{"compound": "NiIrSr", "space_group": "Imma", "method": "HSE06", "density of states within about 0.2 eV of the Fermi energy [states/eV per atom]": 0.452}